{"formula": "InGaZnO4", "sg": "P2/m", "case": "vacancy of In next to interstitial H, with its cations ordered, on the In site with 6 O neighbours at a mean 2.19 Å, net spin 1 μB at charge -1 and 0 μB at charge -2", "xc": "HISS", "remark": "from an extrapolated curve; such barriers missed their lab check, and real ones can be far lower", "classical activation energy for hole capture at charge -2, from the CC diagram [eV]": 0.08}
{"formula": "reaction PtCl2(CO)2* → PtCl2(CO)* + CO* on Si-terminated PtSi(011) (axes b < a < c) precovered with 5.7 I per nm²", "case": "periodic surface cell of 1.58 square nanometres", "xc": "r2SCAN+rVV10//rev-vdW-DF2", "remark": "the same calculation in rev-vdW-DF2 missed its lab check on clean surfaces' barriers; the surface itself rearranges; the layer rearranges into a higher form than its reference, and a lower one may exist; getting through the layer probably has a higher barrier; only an estimate, as no saddle converged; it binds differently on the clean surface; the clean surface's value is doubtful", "change in transition-state energy from the clean surface, with both energies relative to the gas [eV]": 2.81}
{"formula": "zircon-type ZrSiO4", "case": "Si vacancy adjacent to a H interstitial defect, defect charge -3, near-Cs geometry, strictly C1", "xc": "PBEsol at r2SCAN's lattice", "length of the defect's H-O bond [Å]": 1.004, "H···O distance from the defect H atom to the nearest acceptor it points toward [Å]": 1.85}
{"formula": "gas-phase protolysis Ta((CH3)3CN)(N(CH3)2)3 + CH3OH → Ta((CH3)3CN)(N(CH3)2)2(CH3O) + HN(CH3)2", "xc": "ωB97M-V//ωB97X-D3(BJ)", "remark": "this method missed its lab check on transition metals' reaction enthalpies", "enthalpy change from reactants to products at 298 K [kJ/mol]": -58.1, "Gibbs free energy of the products relative to the reactants at 100 °C and 1 bar [kJ/mol]": -65.6, "Gibbs free energy of the products relative to the reactants at 200 °C and 1 bar [kJ/mol]": -67.1, "Gibbs free energy of the products relative to the reactants at 300 °C and 1 bar [kJ/mol]": -68.4, "Gibbs free energy of the products relative to the reactants at 400 °C and 1 bar [kJ/mol]": -69.6}
{"formula": "P63mc 4H-SiC with 6.25% Se occupancy of the Si sublattice (3.0×10²¹ cm⁻³)", "case": "neutral dopants periodically arranged on quasi-cubic sites (4 C neighbors, Cs symmetry), undoped lattice constants from r2SCAN, SOC omitted", "xc": "LAK on r2SCAN geometries", "remark": "not checked against measurements; another form is close in energy, and other methods may prefer it", "ΔE on doping of the lowest split VBM level [eV]": -0.085, "spectral weight of the lowest VBM-derived level [%]": 44, "shift of the second-lowest VBM sublevel (doped − undoped) [eV]": 0.040, "spectral weight of the second-lowest VBM-derived level [%]": 38}
{"formula": "amorphous In-Ga-Zn oxide (In:Ga:Zn = 1:4:1)", "case": "O atom (bonded to 1 In and 2 Ga; 2.44 Å from the defect) at interstitial H (charge -1; as a hydroxyl; nearest metals Ga at 2.3 Å, Ga at 2.5 Å, Ga at 2.5 Å, Ga at 2.6 Å and Ga at 2.7 Å)", "xc": "LAK on r2SCAN geometries", "remark": "such values missed their lab check; a learned potential made the glass; it may ionize in a larger cell; metals trap two of the electrons, and in HSE06 such forms are almost never as stable as charge +1", "¹⁷O quadrupole coupling C_Q (eQV_zz/h) [MHz]": 4.75}
{"formula": "the reaction TiI4* → TiI3* + I* on Al-terminated Al3Ti(110) precovered with 3.6 CH3CH(CH2)CH3 per nm²", "case": "1.4 nm² cell", "xc": "rev-vdW-DF2", "remark": "this method missed its lab check on clean surfaces' barriers; it binds differently on the clean surface", "change in transition-state energy from the clean surface, with both energies relative to the gas [eV]": 2.54}
{"formula": "Si–As bond breaking in the As-doped Si model cluster SiF3–AsH2 by HF2⁻ in water", "case": "3 additional explicit waters, etchant concentration 1 mol/L, associative mechanism, alternative to the lowest-energy path located", "xc": "LC-ωPBE-D3(BJ)/SMD//B3LYP-D4", "remark": "this method missed its lab check; rough, as a constrained structure stands in for a saddle", "maximum Gibbs energy rise from the reactants or any minimum to a later transition state at 25 °C [kJ/mol]": 34.2}
{"formula": "Si", "sg": "Fd-3m", "case": "perfect 60° dislocation with an interstitial Pd at its core,, Burgers vector 1/2⟨110⟩, line along ⟨110⟩, glide plane (111), core structure: glide set, with a 5/7 ring and its core atoms paired along the line, one defect per 15.4 Å of line", "xc": "HSE06 on r2SCAN geometries", "remark": "not checked against measurements", "ground-state charge of the core-segregated defect with EF at the middle of the band gap [e]": 0.00, "equilibrium charge state q in the bulk for EF = E_VBM + Eg/2 [e]": 0.00}
{"formula": "heavily doped InSb (F-43m) with 3.12% substitution of In by Be ([Be] = 4.5×10²⁰ cm⁻³)", "case": "neutral dopants in a periodic supercell, lattice constants fixed at the undoped r2SCAN+rVV10 values, without SOC", "xc": "HSE06 on r2SCAN geometries", "remark": "this method missed its lab check", "calculated doping-induced change in the separation of the host-like conduction and valence band edges [eV]": 0.011}
{"formula": "the reaction MoF3* → MoF2* + F* on Si-terminated hexagonal MoSi2(10-11)", "xc": "harmonic transition-state theory on rev-vdW-DF2", "remark": "this method missed its lab check on barriers; the surface itself rearranges; a bond is so stretched that an adsorbate may be little more than its pieces; the saddle has no imaginary mode on a rigid slab; the path may not begin at the reactant's pose", "log10 k_fwd (s⁻¹) at 200 °C": 10.4, "log10 k_fwd (s⁻¹) at 300 °C": 10.8, "log10 k_fwd (s⁻¹) at 400 °C": 11.0}
{"formula": "one silicon atom on suspended defect-free monolayer 1H-WS2", "case": "at its landing site", "xc": "r2SCAN+rVV10", "highest harmonic wavenumber of the guest with the sheet frozen [1/cm]": 281}
{"formula": "4-atom Zn cluster on TiN(111) capped by 1 ML F occupying the N sites of the following layer", "case": "most stable structure located, not reacted with the substrate", "xc": "PBEsol", "remark": "the same calculation in r2SCAN+rVV10 missed its lab check; an idealized termination", "average adatom–adatom binding energy per atom of the cluster, isolated-adatom reference (positive = attractive) [eV]": 0.38, "energy to remove one atom from the cluster as an isolated adatom [eV]": 0.96, "E_form per atom (vs. bulk metal) [eV]": 1.18, "mean adsorption energy per atom relative to free atoms (positive = exothermic) [eV]": 0.40, "fragmentation energy into adsorbed clusters of 2 and 2 atoms [eV]": 1.27}
{"formula": "amorphous oxide of Ga and Zn in the atomic ratio 1:1", "case": "Zn atom (neighbours O at 1.94, 1.96, 1.96 and 1.96 Å; nearest metal Ga at 3.11 Å; 3.59 Å from the defect) at an O vacancy (charge +2; the missing O was bonded to 2 Ga and 1 Zn; nearest metals Ga at 2.0 Å, Ga at 2.1 Å, Zn at 2.1 Å, Ga at 2.2 Å and Ga at 3.2 Å)", "xc": "r2SCAN", "remark": "such values missed their lab check; a learned potential made the glass; includes a lasting rearrangement of the glass", "C_Q(⁶⁷Zn) [MHz]": -9.3, "quadrupole asymmetry parameter η": 0.54}
{"formula": "dissociation of adsorbed CCF3 into adsorbed CCF2 and F on Rh(100)", "xc": "rev-vdW-DF2", "stretched C-F bond length in the TS geometry (bond breaking) [Å]": 2.13, "magnitude of the TS imaginary frequency with the slab atoms held fixed [1/cm]": 235, "total net Bader charge of the adsorbed species in the TS geometry [e]": -0.80, "E_ZPE(TS) − E_ZPE(IS) [eV]": -0.05}
{"formula": "amorphous-phase La2Hf2O7", "case": "reaction Hf-O + H2 → Hf-H + H-O of one molecule with one Hf-O bond, at one 1.98 Å bond picked for a low transition state, with the attacked Hf bonded to 6 O, and the leaving O to 1 Hf and 2 La at angles of 106° and 128° to the bond, with the molecule beside it, before it reacts", "xc": "r2SCAN+rVV10", "remark": "a learned potential made the glass", "attacked-Hf Bader charge [e]": 2.57, "partial charge (Bader) on the leaving O [e]": -1.33, "atoms-in-molecules (AIM) net charge of the molecule's attacking hydrogen [e]": -0.02, "Bader charge of the transferred hydrogen [e]": -0.02}
{"formula": "low-cristobalite SiO2(101) (single-silanol coverage: 4.9 nm⁻²)", "case": "loss peak (mostly the antisymmetric C-H stretch of CH3 bonded to Si) in the infrared difference spectrum (after less before, reacting groups only, field normal to the surface, 20 cm-1 line width) of the step O-SiMe3* + ZrCp(NMe2)3 → O-Zr(C5H5)(NMe2)2* + SiMe3(NMe2) (earlier: SiMe3(NMe2) binds at O-H and loses NMe2 as HNMe2), slab model with a cell area of 1.6 nm²", "xc": "r2SCAN+rVV10", "remark": "such values missed their lab check in r2SCAN+rVV10; the product may have lower forms", "ω_harm [1/cm]": 3096}
{"formula": "H2 adsorbed on (CH3)3CN-precovered Mo(321) with 3.0 (CH3)3CN per nm²", "case": "periodic surface cell of 1.67 square nanometres", "xc": "RPBE//rev-vdW-DF2", "remark": "the same calculation in rev-vdW-DF2 missed its lab check on clean surfaces; the layer rearranges into a higher form than its reference, and a lower one may exist; an adsorbed state may be short-lived; it may split as it lands; the layer has a lower arrangement that the search missed; the search may have missed a lower arrangement of the layer", "chemisorption or physisorption energy (negative if bound) [eV]": 0.37}
{"formula": "zinc blende SiC", "case": "Zn on the Si site, 3C polytype, charge -1, spin 1/2, about C3v symmetry, nucleus: C with 4 Si at 1.87 to 1.90 Å, 6.35 Å from the atom with the most spin, mean of 3 alike", "xc": "HSE06", "smallest-magnitude principal value of the ¹³C hyperfine tensor [MHz]": 2.41, "A(¹³C) principal value (second largest in magnitude) [MHz]": 2.47, "¹³C hyperfine tensor eigenvalue with the largest absolute value [MHz]": 6.20, "core polarisation term of the ¹³C isotropic HFCC [MHz]": -1.30}
{"formula": "gaseous Hf(SiMe3)(OMe)3", "case": "name: trimethoxo(trimethylsilyl)hafnium", "xc": "binary-encounter-Bethe (BEB) theory on G0W0 levels//ωB97X-D3(BJ)", "remark": "not checked against measurements", "total ionisation cross section σ_ion for 8 eV electrons [Å²]": 0.0533, "total ionisation cross section σ_ion for 10 eV electrons [Å²]": 0.653, "total ionisation cross section σ_ion for 12 eV electrons [Å²]": 2.26, "total ionisation cross section σ_ion for 15 eV electrons [Å²]": 5.79, "total ionisation cross section σ_ion for 20 eV electrons [Å²]": 13.4, "total ionisation cross section σ_ion for 30 eV electrons [Å²]": 23.9}
{"formula": "monoclinic HfO2", "sg": "P21/c", "case": "Al on the Hf site adjacent to the O vacancy, on O bonded to 3 Hf at 2.08 Å on average, magnetization 0 μB per cell at charge +1 and 1 μB per cell at charge 0", "xc": "HSE06 + one-dimensional multiphonon theory", "remark": "from an extrapolated curve; near or past the s-wave limit, so it only shows fast capture; such values missed their lab check badly, and real capture can be far faster", "direct multiphonon-emission cross section for conduction-band electron capture at 300 K, q = +1 [cm²]": 3.9e-14, "direct multiphonon-emission cross section for conduction-band electron capture at 150 K, q = +1 [cm²]": 6.9e-14, "direct multiphonon-emission cross section for conduction-band electron capture at 450 K, q = +1 [cm²]": 2.7e-14, "nonradiative electron capture coefficient at 300 K, direct multiphonon emission, for a center initially in charge state +1 [cm³/s]": 3.6e-07, "activation energy of the electron capture cross-section near 300 K, charge state +1 [eV]": -0.02}
{"formula": "P_Cl in free-standing monolayer β-ZrNCl", "xc": "rev-vdW-DF2", "remark": "not checked against measurements", "formation energy when neutral (from black P and Cl2 gas) [eV]": 4.64}
{"formula": "bare (001) surface of the monoclinic polymorph of ZrO2", "case": "ordered monolayer of the carboxylic acid C11H5F17O2 (R-COOH → RCOO* + H*, R = 1H,1H,2H,2H-perfluorodecyl, H* on a surface anion), molecular coverage 3.73 nm⁻², 1 per periodic cell", "xc": "optB88-vdW on rev-vdW-DF2 geometries", "remark": "this kind of calculation missed its lab check; such changes were mostly too negative; the surface may rebuild to a lower form; includes a rearrangement of the surface", "vacuum level shift ΔE_vac on coating, excluding band bending [eV]": 0.29}
{"formula": "the gas-phase protolysis SiHCl(NH2)2 + NH3 → SiH(NH2)3 + HCl", "xc": "r2SCAN-D4//ωB97X-D3(BJ)", "remark": "the same calculation in ωB97M-V missed its lab check on activation energies", "TS enthalpy at 298 K relative to separated reactants (singlet pathway, step 2 of 2) [kJ/mol]": -4.7}
{"formula": "bare Cu(100)", "case": "N atom (in C6H18N3Ti; bonded to 2 C and Ti, and to Cu of the surface) of the adsorbed product of the step Ti(NMe2)4 → Ti(NMe2)3* + NMe2*, coverage 0.99 per nm²", "xc": "r2SCAN+rVV10", "remark": "the product may have lower forms", "d_N-C [Å]": 1.46, "d_N-Ti [Å]": 1.99, "interatomic distance of the N-Cu bond (adsorbate to substrate) [Å]": 2.13, "height above the topmost non-hydrogen atom of the adsorbate-free surface [Å]": 2.3}
{"formula": "O vacancy near the interface of an amorphous SiO2 layer on a MoS2 monolayer", "case": "within a-SiO2, 6.5 Å beyond interface 2, first shell of 2 Si", "xc": "TASK", "remark": "one site in one model; a metastable level in HSE06; a nearby site is lower; a lower state of another sort isn't counted; includes a wider rearrangement of the stack; not converged with the cell's size; the same calculation in HSE06 missed its lab check", "ε(+2/+1) − E_VBM (monolayer MoS2) [eV]": 0.18}
{"formula": "an O vacancy near the interface of GeO2 on Ge(111)", "case": "1.4 Å into the amorphous GeO2 from interface 1, at a site bonded to 2 Ge", "xc": "HSE06", "remark": "one site in one model; one charge is only metastable; not converged with the cell's size; this method missed its lab check", "+1/0 trap level above the valence band edge of amorphous GeO2 [eV]": 1.82, "conduction band minimum of amorphous GeO2 minus the (+1/0) charge transition level [eV]": 3.36}
{"formula": "Al(C2H5)3* → Al(C2H5)2* + C2H5* on Al/Rh-terminated RhAl(110) with 15.8 Rh/nm² preadsorbed", "case": "periodic surface cell of 1.01 square nanometres", "xc": "harmonic transition-state theory on rev-vdW-DF2", "remark": "this method missed its lab check on clean surfaces' barriers; may be too fast, as any rise to the separated fragments isn't counted", "common logarithm of the reaction probability per molecule striking the surface from the gas at 300 °C": 0.0}
{"formula": "CH3CH2CH* → CH3CH2C* + H* on Al/Cu-terminated η2-CuAl(001) (axes b < c < a)", "xc": "RPBE//rev-vdW-DF2", "remark": "not checked against measurements", "energy of reaction with all species adsorbed separately [eV]": 0.62}
{"formula": "(01-11) surface of hexagonal (P-3m1) La2O3", "case": "in H2O at Δμ = -1.0 eV (reference: free H2O molecule at 0 K), lowest-γ termination found", "xc": "r2SCAN+rVV10", "remark": "not checked against measurements", "water surface coverage [H2O per nm²]": 5.5}
{"formula": "aqueous conversion of [Sn(C2H4NO2)(OH)(H2O)] (distorted seesaw, singlet, ligand bound by 1 amine N and 1 carboxyl O) to [Sn(C2H4NO2)(OH)] (trigonal pyramidal, singlet, ligand bound by 1 amine N and 1 carboxyl O)", "case": "balanced by liquid water; ligand, in any protonation state: glycinate", "xc": "r2SCAN-D4/SMD//B3LYP-D4 with no outer waters", "remark": "not checked against measurements", "standard Gibbs free energy change at 25 °C [kJ/mol]": -4.7}
{"formula": "non-crystalline In–Ga–Zn oxide with [In]:[Ga]:[Zn] = 3:2:1", "case": "Zn atom (bonded to 4 O; 3.70 Å from the defect) at an O vacancy holding two H (charge 0; as two H on metals; the missing O was bonded to 1 In, 1 Ga and 1 Zn; nearest metals Ga at 1.8 Å, Zn at 1.9 Å, In at 2.2 Å, Ga at 3.2 Å and Ga at 3.5 Å)", "xc": "LAK on r2SCAN geometries", "remark": "such values missed their lab check; a learned potential made the glass", "C_Q(⁶⁷Zn) [MHz]": -19.4}